DFT results

SiO$_{2}$/Si(001) stack, Si atom (bonded to 4 O at 1.60 to 1.62 Å; 5.6 Å into the amorphous SiO2 from the interface) (the higher in binding energy of 2 such) in a stack by HSE06 (remark: one small model of the interface) → ground-state IAO charge of Si 1.85 e
SiO2 on the polar faces of 4H-SiC (model 2), Si atom (bonded to 3 C at 1.88 to 1.89 Å; 0.0 Å from the defect's centre; 0.8 Å into the 4H-SiC from the interface at the Si face (0001) of 4H-SiC) at a Si dangling bond (backed by three C) (charge 0; spin moment 1 μB; 0.8 Å into the 4H-SiC from the interface at the Si face (0001) of 4H-SiC) in a stack by HSE06 (remark: one small model of the interface) → ground-state IAO charge of Si 0.77 e